(2×1)-reconstructed silicon (100) surface with one fluorine atom bonded to each dimer atom, recoil ejection of SiF from the surface, kick 50° from the outward normal at a random open azimuth to the group SiF as a whole, which has 3 Si-Si bonds to the surface and whose Si lies 1.51 Å below the highest atom, 1.18 nm² cell at 0 K, one trajectory after a recoil of 7.925 eV, the departing fragment being the kicked atoms with any ligands that hung on them, less any that have broken away by r²SCAN molecular dynamics (remark: may be off, as the trajectory didn't conserve energy well) -> normal-component kinetic energy of the leaving fragment at 15.67 fs 2.60 eV, normal-component kinetic energy of the leaving fragment at 31.3 fs 1.46 eV, normal-component kinetic energy of the leaving fragment at 60.36 fs 0.57 eV, normal-component kinetic energy of the leaving fragment at 96.18 fs 0.33 eV, normal-component kinetic energy of the leaving fragment at 148.48 fs 0.16 eV, normal-component kinetic energy of the leaving fragment at 194.25 fs 0.63 eV
ordered Mg0.5Zn0.5O (space group Pmc21), Ru-on-Zn substitution (Ru_Zn), ordered phase of the alloy, optimal growth conditions for incorporation, chemical potentials of 0 eV (Ru) and -1.49 eV (Zn) relative to their elemental references by r²SCAN with HSE06 band edges (remark: the host itself is unstable; the chemical potentials are unsure; the defect may not keep this charge in a larger cell; an unsure finite-size correction; not checked against measurements) -> formation energy at the VBM for charge state +4 -1.67 eV